Computed values

crystal, system, theory, remark, most stable defect charge state at the valence-band edge of 4H-SiC [e], q at E_F = E_CBM (4H-SiC) [e]
an O vacancy near the interface of SiO2 on 4H-SiC(11-20), "2.0 Å into the amorphous SiO2 from interface 1, at a site bonded to 2 Si", HISS, one site in one model; shallow levels aren't counted; the defect moves or rebonds away from this site; a nearby site is lower; a lower state of another sort isn't counted, 2, -2